NpLiRbSe3 [P21/m]
functional: r2SCAN+rVV10
volume: 29.5 Å3/atom